Simulation summary

crystal, case, method, remark, result
bare amorphous HfO2, "reaction RuCp2 → Ru(C5H5)* + C5H5* (RuCp2 = bis(cyclopentadienyl)ruthenium), 1.19 nm² cell, gas at 10 Pa", transition-state theory on HSE06-D3(BJ)//r²SCAN+rVV10, "r2SCAN+rVV10 missed its lab check on sticking probabilities; an approximate top, which may be no true saddle; one patch of a glass that a learned potential made", "Arrhenius activation energy of the reaction from the adsorbed state (250 °C) 1.71 eV; log10 of the rate constant of the reaction from the adsorbed state in s⁻¹ (250 °C) -3.5; log10 of the reverse rate constant in s⁻¹ (250 °C) -0.5; log10 of the forward rate per site in s⁻¹, ignoring the reverse reaction (250 °C) -4.7"
bare (0001) face of ruthenium, "reaction [C4H11O3Si]H* + Ru(EtCp)2 → [C4H11O3Si]Ru(EtCp)* + EtCpH (Ru(EtCp)2 = bis(ethylcyclopentadienyl)ruthenium) at a full inhibitor layer of butyltrihydroxysilane (bound by Si(nBu)(OH)3 → SiC4H11O3* + ½ H2; 5.1 per nm²), surface cell area 1.57 nm²", r²SCAN+rVV10, "not checked against measurements; from a constrained structure, not a true saddle", transition-state energy (relative to the separated reactants) 4.42 eV; activation barrier (from the adsorbed state) 5.11 eV
bare TiN(100) surface, "reaction Ru(EtCp)2 → C14H17Ru* + H* (by C-H scission, on the surface's metal atoms; Ru(EtCp)2 = bis(ethylcyclopentadienyl)ruthenium) at a full inhibitor layer of octylphosphonic acid (bound by OctPO3H2 → PC8H18O3* + ½ H2; 5.0 per nm²), less one molecule per cell,, supercell area 1.78 nm², p_gas = 10 Pa", transition-state theory on rev-vdW-DF2//r²SCAN+rVV10, "not checked against measurements; a lower path may exist; from a constrained structure, not a true saddle; with estimated vibrations", log10 of the reaction probability per collision (250 °C) -35.3
bare (110) face of copper, "reaction Hf(NMe2)4 → Hf(NMe2)3* + NMe2* (Hf(NMe2)4 = tetrakis(dimethylamido)hafnium) at a full inhibitor layer of aniline (bound by aniline → C6H6N* + ½ H2; 3.7 per nm²), less one molecule per cell,, surface cell area 1.08 nm²", optB88-vdW//r²SCAN+rVV10, not checked against measurements, transition-state energy (relative to the separated reactants) -0.67 eV; activation barrier (from the adsorbed state) 0.91 eV; reaction energy (from the separated reactants to the adsorbed products) -1.13 eV
bare W(110), "reaction Si(OH)(OtBu)3 → Si(OH)(OtBu)2* + OtBu* (Si(OH)(OtBu)3 = tris(tert-butoxy)(hydroxy)silane) at a full inhibitor layer of aniline (bound by aniline → C6H6N* + ½ H2; 2.7 per nm²), less one molecule per cell,, 1.48 nm² cell", r²SCAN+rVV10, not checked against measurements, reaction energy (from the separated reactants to the adsorbed products) 0.15 eV
wurtzite CoO(0001) with 5.7 bridging OH per nm² (a model of cobalt's native oxide), "reaction O-H* + Ru(tmm)(CO)3 → O-Ru(CO)3(tmm·H)* (Ru(tmm)(CO)3 = tricarbonyl(trimethylenemethane)ruthenium) at a full inhibitor layer of butylphosphonic acid (bound by BuPO3H2 → PC4H10O3* + H*; 2.8 per nm²), 1.40 nm² cell", rev-vdW-DF2//r²SCAN+rVV10, "not checked against measurements; a product has no bond to the surface, and might desorb; a surface atom is drawn up, over an unknown barrier; other bonds change too; this method nearly closes the oxide's gap", reaction energy (from the separated reactants to the adsorbed products) -0.36 eV
"amorphous WO3 with an OH density of 4.1 nm⁻², as a model of native W oxide", "reaction O-H* + Ru(PhEt)(Et-chd) → O-Ru(Et-chd)(PhEt·H)* (Ru(PhEt)(Et-chd) = (1-ethyl-1,4-cyclohexadiene)(ethylbenzene)ruthenium), supercell area 1.46 nm², p_gas = 10 Pa", transition-state theory on optB88-vdW//r²SCAN+rVV10, "r2SCAN+rVV10 missed its lab check on sticking probabilities; a lower path may exist; an electron probably moves on adsorption; crowded by its periodic images; one patch of a glass that a learned potential made; the adsorbed molecule is an ion; the path runs on past a lower product; the product can fall back, so it assumes a further step that takes 1 s; with estimated vibrations", "log10 of the net rate per site in s⁻¹, ignoring competing reactions (150 °C) -4.7; log10 of the net rate per site in s⁻¹, ignoring competing reactions (250 °C) -3.9; log10 of the net rate per site in s⁻¹, ignoring competing reactions (350 °C) -3.7; log10 of the net rate per site in s⁻¹, ignoring competing reactions (450 °C) -5.0"
amorphous SiO2 surface bearing 4.1 OH groups per nm², "reaction O-H* + SiH2I2 → O-SiHI2* + H2 at a full inhibitor layer of (dimethylamino)trimethylsilane (bound by SiMe3(NMe2) + H* → SiC3H9* + C2H7N; 2.8 per nm²), less one molecule per cell,, supercell area 1.45 nm², p_gas = 10 Pa", transition-state theory on rev-vdW-DF2//r²SCAN+rVV10, not checked against measurements; a higher saddle may lie on the way; an unconfirmed saddle; one patch of a glass that a learned potential made; the slab has a lower form; with estimated vibrations, "log10 of the net rate per site in s⁻¹, ignoring competing reactions (250 °C) -14.6; log10 of the net rate per site in s⁻¹, ignoring competing reactions (400 °C) -11.6; log10 of the net rate per site in s⁻¹, ignoring competing reactions (550 °C) -9.6"
β-Si3N4(0001) with 6.0 Si-H/nm² and 6.0 NH/nm², "reaction Si-H* + Ru(EtCp)2 → Si-Ru(EtCp)* + EtCpH (Ru(EtCp)2 = bis(ethylcyclopentadienyl)ruthenium), supercell area 1.50 nm², p_gas = 10 Pa", transition-state theory on optB88-vdW//r²SCAN+rVV10, r2SCAN+rVV10 missed its lab check on sticking probabilities, Arrhenius activation energy of the reaction from the adsorbed state (250 °C) 2.54 eV; log10 of the rate constant of the reaction from the adsorbed state in s⁻¹ (250 °C) -11.9; log10 of the reverse rate constant in s⁻¹ (250 °C) 8.4; log10 of the reaction probability per collision (250 °C) -21.3
Si(100)-(2×1):H with one H per dimer atom, "reaction Hf(OiPr)4 → HfC12H28O4(H)* (in which the surface's Si-H bond parts, with what it took from the surface in brackets; Hf(OiPr)4 = tetraisopropoxohafnium), supercell area 2.36 nm², p_gas = 10 Pa", transition-state theory on r²SCAN+rVV10, "this method missed its lab check on sticking probabilities; other bonds change too; the product can fall back, so it assumes a further step that takes 1 s; with estimated vibrations", "log10 of the net rate per site in s⁻¹, ignoring competing reactions (150 °C) -11.5; log10 of the net rate per site in s⁻¹, ignoring competing reactions (250 °C) -12.5; log10 of the net rate per site in s⁻¹, ignoring competing reactions (350 °C) -13.2; log10 of the net rate per site in s⁻¹, ignoring competing reactions (450 °C) -13.7"
"Mo(110), with half a layer of O in threefold hollows (2×1)", "reaction MoO2Cl2 → MoOCl2* + O*, 1.12 nm² cell", rev-vdW-DF2//r²SCAN+rVV10, r2SCAN+rVV10 missed its lab check on barriers; a higher saddle may lie on the way, transition-state energy (relative to the separated reactants) -1.84 eV
bare (111) face of rhodium, "reaction MoO2Cl2 → MoOCl2* + O* at a full inhibitor layer of butanethiol (bound by BuSH → C4H9S* + ½ H2; 7.0 per nm²), less one molecule per cell,, surface cell area 0.99 nm²", optB88-vdW//r²SCAN+rVV10, not checked against measurements; an unconfirmed saddle; its electronic state is in doubt; r2SCAN+rVV10's magnetism here may be an artefact; the reference layer relaxed to a lower form, "transition-state energy (relative to the separated reactants) 1.27 eV; activation barrier (from the adsorbed state) 2.08 eV; shift of the transition-state energy by the inhibitor (inhibited less uninhibited surface, each at its best site) 2.32 eV"
amorphous Al2O3 surface bearing 7.2 OH groups per nm², "reaction acetone → acetone* (bound by its C and its O, with one of the surface's OH pulled off it and onto the C in the product's settled form), surface cell area 1.11 nm²", r²SCAN+rVV10, one patch of a glass that a learned potential made; the slab has a lower form, C-O distance at the transition state (a bond that the reaction forms) 1.92 Å; O-Al distance at the transition state (a bond that the reaction forms) 1.94 Å; lower bound on the transition state's imaginary frequency 184 cm-1; zero-point correction to the transition-state energy (relative to the separated reactants) 0.09 eV
"Mo native oxide, modeled as a-MoO3 with 4.1 OH/nm²", "reaction O-H* + Ru(PhEt)(Et-chd) → O-Ru(Et-chd)(PhEt·H)* (Ru(PhEt)(Et-chd) = (1-ethyl-1,4-cyclohexadiene)(ethylbenzene)ruthenium), surface cell area 1.46 nm²", r²SCAN+rVV10, one patch of a glass that a learned potential made, length of the new H-C bond in the product 1.10 Å; length of the new Ru-O bond in the product 1.99 Å
amorphous Ta2O5 surface bearing 4.7 OH groups per nm², "reaction O-H* + MoCp2H2 → O-MoH(C5H5)2* + H2 (MoCp2H2 = bis(cyclopentadienyl)dihydridomolybdenum), surface cell area 1.27 nm²", HSE06-D3(BJ)//r²SCAN+rVV10, not checked against measurements; a structure isn't fully relaxed; one patch of a glass that a learned potential made; the slab has a lower form, reaction energy (from the separated reactants to the adsorbed products) -1.17 eV; reaction energy (from the separated reactants to the separated products) -1.07 eV; desorption energy of the gaseous product 0.09 eV
"bare cubic TaN(100), distorted", "reaction BuSH → SH* + C4H9* (BuSH = butanethiol), 1.54 nm² cell, gas at 10 Pa", transition-state theory on rev-vdW-DF2//r²SCAN+rVV10, this method missed its lab check on sticking probabilities; a structure isn't fully relaxed; its electronic state is in doubt; the ideal slab's distortion is peculiar to this cell; with estimated vibrations, "log10 of the net rate per site in s⁻¹, ignoring competing reactions (150 °C) 3.3; log10 of the net rate per site in s⁻¹, ignoring competing reactions (250 °C) 2.8; log10 of the net rate per site in s⁻¹, ignoring competing reactions (350 °C) 2.3; log10 of the net rate per site in s⁻¹, ignoring competing reactions (450 °C) 1.9"
product state of O-H* + RuCp2 → O-Ru(C5H5)* + CpH on amorphous TiO2 with 4.1 OH per nm², "reaction Ru(C5H5)* + H2 → RuH* + CpH, surface cell area 1.46 nm²", rev-vdW-DF2//r²SCAN+rVV10, not checked against measurements; a higher saddle may lie on the way; one patch of a glass that a learned potential made; the reference surface relaxed to a lower form, transition-state energy (relative to the separated reactants) 0.95 eV
"Si0.5Ge0.5(100):OH,H with OH on Si and H on Ge in each dimer, alternating sides along the row", "reaction Ge-H* + Ru(tmm)(CO)3 → Ge-Ru(CO)3(tmm·H)* (Ru(tmm)(CO)3 = tricarbonyl(trimethylenemethane)ruthenium) at a full inhibitor layer of (dimethylamino)trimethylsilane (bound by SiMe3(NMe2) + H* → SiC3H9* + C2H7N; 3.3 per nm²), less one molecule per cell,, supercell area 1.22 nm², p_gas = 10 Pa", transition-state theory on optB88-vdW//r²SCAN+rVV10, "not checked against measurements; from a constrained structure, not a true saddle; one random arrangement of the alloy; the product can fall back, so it assumes a further step that takes 1 s; with estimated vibrations", "log10 of the net rate per site in s⁻¹, ignoring competing reactions (150 °C) -24.9; log10 of the net rate per site in s⁻¹, ignoring competing reactions (250 °C) -22.9; log10 of the net rate per site in s⁻¹, ignoring competing reactions (350 °C) -21.5"